Calculated properties

compound & symmetry & functional & formation energy [eV per atom] \\
\hline
Al1 Ga1 & Cmmm & PBEsol & 0.01 \\